| Formula | Symmetry | Case | Functional | Remark | Result |
|---|---|---|---|---|---|
| CsCo3O6(010) surface | C2/m, monoclinic | 8.4 Å slab | HISS | - | largest on-site spin moment 2.293 μB |
| La8Sb5S3 | R-3m | - | DFT-HSE06 | - | elastic stiffness c33 95.05 GPa; elastic stiffness c44 53.80 GPa; polycrystalline Poisson's ratio ν (Hill average) 0.255; aggregate compressional wave velocity VP 4.336 km/s; vt (polycrystal) 2.487 km/s; Debye temperature from elastic constants 261.3 K |
| ScSn2Ge | Cmcm | - | DFT-r2SCAN | doubtful: the cell and its end members may not have kept one structure | mixing enthalpy with respect to P63/mmc ScGe3 and P63/mmc ScSn3 -52.98 meV/atom |
| GeSbSe | C2/m, monoclinic | two-dimensional (2D) nanosheet, layer count 1 | r2SCAN+D3(BJ) | - | ionization energy 4.7 eV |
| Y4CuZn2Ga | R-3m | Mg substituting for Zn, 1 in 8 | DFT-PBEsol | - | energy of substitution 0.6 eV |
| Zr2Rh2Au | P4/mbm, tetragonal | molybdenum incorporated on the zirconium sublattice (Mo_{Zr}), 1 of 12 replaced | MS1 | - | mean density of states in a window of roughly ±0.4 eV centred on EF 0.648 states/eV per atom |
| Ti2B3 | Cmcm, orthorhombic | neutral interstitial boron (B_{i}), 50-atom supercell, B-rich conditions | optPBE-vdW | doubtful: it includes the strain energy of another functional's geometry | defect formation energy 2.8 eV |
| Sn3Te(110) surface | P4/mmm, tetragonal | 12.3 Å slab | DFT-PBEsol | - | vacuum work function 4.0 eV |
| YNiP2(100) surface | I-4m2, tetragonal | 5.7 Å slab | DFT (LDA) | - | mean density of states in a window of roughly ±0.2 eV centred on EF 0.573 states/eV per atom |
| Hf3Co2Ga4 | P3, trigonal | neutral cobalt-site vacancy (V_{Co}) (next to 3 Ga and 6 Hf), 27-site supercell, all Δμ = 0 relative to the elemental phases | r2SCAN+rVV10 | doubtful: it includes the strain energy of another functional's geometry | defect formation energy 1.7 eV |
| LiTiSi2O6(001) surface | C2/c, monoclinic | 9.9 Å slab | PBEsol+U | - | largest on-site spin moment 0.000 μB |
| HfTi2GeO8 | Cm | In substituting for Ti (5-fold site), 1 in 6 | r2SCAN-L | - | total spin moment ms of the cell 1 μB; largest on-site spin moment 0.693 μB |
| IrRhZnSi | F-43m, cubic | - | DFT-PBEsol | - | elastic stiffness c44 78.93 GPa; polycrystalline Poisson's ratio ν (Hill average) 0.391; aggregate compressional wave velocity VP 5.132 km/s; vt (polycrystal) 2.169 km/s; Debye temperature from elastic constants 311.5 K |
| YAlCO | R-3m, rhombohedral | - | HSEsol | - | calculated band-gap energy 1.2 eV |
| delafossite copper indium oxide | R-3m, rhombohedral | rhenium incorporated on the indium sublattice (Re_{In}), 1 of 7 replaced | PBEsol+U | doubtful: the moment doesn't fit the electron count, so bands are partly filled on this k-mesh | total spin moment ms of the cell 2.88 μB; largest on-site spin moment 2.135 μB |
| IrZnGa4 | I4/mcm, tetragonal | neutral hydrogen interstitial defect (H_{i}), 24-site supercell, all Δμ = 0 relative to the elemental phases | DFT (LDA) | doubtful: it includes the strain energy of another functional's geometry | defect formation energy 0.0 eV |